Computed values

[DD-r²SCANH with spin-orbit coupling] Mg2Au3PaO6 (C2/m): excess of the least direct gap over the band gap by DD-r2SCANH = 0.00 eV